Computed values

Sr-Sc-Pt-Zn compound SrScPt$_2$Zn (space group I$\bar{4}$m2, tetragonal), (100) slab, d$_{slab}$ = 4.2 Å
functional: HSE06
work function: 3.26 eV

Mn-Ni compound MnNi$_5$ (space group Cmmm, orthorhombic), (100) slab, d$_{slab}$ = 7.0 Å
functional: HSE06
work function: 4.16 eV

Fe-Co-Pt-Ni compound Fe$_6$CoPt$_2$Ni (space group P4mm, tetragonal), (110) slab, d$_{slab}$ = 7.7 Å
functional: LDA
work function: 4.91 eV

MgYPt$_2$Si$_2$ (magnesium yttrium platinum silicide) (space group P$\bar{3}$m1, trigonal), (11$\bar{2}$0) slab, d$_{slab}$ = 4.2 Å
functional: r²SCAN
work function: 4.15 eV

ScCoC$_2$ (scandium cobalt carbide), (100)-cut slab, thickness of about 12 Å, with substitution of the outermost Co by Ir
functional: rev-vdW-DF2
work function: 4.59 eV

Hf$_2$Nb$_3$TiC$_6$ (hafnium niobium titanium carbide) (space group C2/m, monoclinic), (100) slab, d$_{slab}$ = 4.8 Å
functional: r²SCAN
work function: 3.55 eV

Pt-Zn-Ga compound Pt$_2$ZnGa$_2$, (100)-cut slab, ≈14-Å-thick layer with the outermost Ga substituted by In, indices in the ordered crystal's lattice basis
functional: HSE06
work function: 4.71 eV

VCo$_2$Si$_3$ (vanadium cobalt silicide) (space group R3m, rhombohedral), (11$\bar{2}$0) slab, d$_{slab}$ = 7.5 Å
functional: HSE06
work function: 4.81 eV

Zr-Ni-Au-Al compound ZrNiAuAl (space group P$\bar{3}$m1, trigonal), (11$\bar{2}$0) slab, d$_{slab}$ = 10.6 Å
functional: r²SCAN
work function: 4.43 eV

Y-Ti-Co compound YTi$_2$Co$_2$ (space group I4/mmm, tetragonal), (100) slab, d$_{slab}$ = 4.1 Å
functional: HSE06
work function: 2.59 eV

ZrRhGe (zirconium rhodium germanide) (space group Pnma, orthorhombic), (010) slab, d$_{slab}$ = 4.0 Å
functional: GGA-PBEsol
work function: 4.47 eV

Au-Ga compound AuGa (space group Pnma, orthorhombic), (110) slab, d$_{slab}$ = 7.8 Å
functional: HSE06
work function: 4.33 eV

BaAsF (space group Cmcm, orthorhombic), (001) slab, d$_{slab}$ = 8.7 Å
functional: HISS+SOC
remark: doubtful: this k-mesh is coarse for a metal
work function: 3.10 eV

Mg-Ni compound MgNi$_3$ (space group P6$_3$/mmc, hexagonal), (0001) slab, d$_{slab}$ = 8.2 Å
functional: LDA
work function: 4.66 eV

Ti-Mo-Ir compound Ti$_3$MoIr (space group Cmcm, orthorhombic), (001) slab, d$_{slab}$ = 8.8 Å
functional: GGA-PBEsol
work function: 4.56 eV

V-Fe-Ni-Sn compound V$_2$FeNiSn$_2$ (space group I$\bar{4}$2d, tetragonal), (110) slab, d$_{slab}$ = 8.1 Å
functional: GGA-PBEsol
remark: doubtful
work function: 4.56 eV

Sr-Zn-In compound Sr$_4$ZnIn (space group P4/mmm, tetragonal), (110) slab, d$_{slab}$ = 5.6 Å
functional: GGA-PBEsol
work function: 2.69 eV

Mg2Rh (space group I4/mmm), (110) surface, 11.2 Å film
functional: HSE06
work function: 4.05 eV

Rh$_3$GeBi$_2$ (space group Cmc2$_1$, orthorhombic), (100) slab, d$_{slab}$ = 17.4 Å
functional: rev-vdW-DF2
work function: 4.37 eV

RhCuSe4 (space group P2/m), (100) surface, 9.6 Å film
functional: r²SCAN
work function: 5.86 eV

Sr-Mg-Pd compound SrMgPd (space group Pnma, orthorhombic), (100) slab, d$_{slab}$ = 7.5 Å
functional: mBEEF
work function: 3.63 eV

AgZnTe$_2$ (silver zinc telluride), (110)-cut slab, film thickness ~9 Å
functional: SOGGA
work function: 5.24 eV

Sc-Co-Al compound Sc$_2$Co$_3$Al, (10$\bar{1}$0)-cut slab, ≈9-Å-thick layer with the outermost Co substituted by Ir, indices in the ordered crystal's lattice basis
functional: GAM
remark: doubtful
work function: 3.64 eV

PbSnSe2 (space group Cmmm), (100) surface, 10.6 Å film
functional: LDA
remark: doubtful
work function: 4.55 eV